Calculated properties

ScH2Cl (P6/mmm, No. 191) by PET-OMAD-S (machine-learned potential) → shear modulus (Hill average) 30.04 GPa, Young's modulus (Hill average) 79.36 GPa, elastic constant C11 143.8 GPa, elastic constant C12 52.00 GPa, elastic constant C13 -3.34 GPa, elastic constant C33 299.0 GPa